Simulation summary

[r²SCAN] BaCo2Al9 [P6/mmm]: net spin moment = 0.00 μB per atom
[r²SCAN] Ba2RhIr3 [Pmna]: site magnetic moment (max.) = 0.32 μB, net magnetization = 0.11 T, modulus of the electron spin polarization P(EF) = 22 %, ferromagnetic stabilization energy relative to the lowest competing magnetic order = 6.3 meV per magnetic atom
[r²SCAN] MgCo2SiC [Cmcm]: crystal density = 5.13 g/cm³, energy relative to competing phases = 142 meV atom⁻¹, crystal binding energy relative to isolated atoms = 4.76 eV/atom, total DOS at the Fermi energy = 0.37 per eV per atom
[HSE (33% exact exchange) with charged-cell correction] crystal of GeO2 grown under hydrogen at 10^0 bar, anion share 0.9 and a temperature of 1000 °C, with aluminum doping of 10^18 per cm³ (remark: hydrogen from H2 or its compound with the anion, whichever gives it the lower chemical potential): acceptor ionization energy EA = 0.692 eV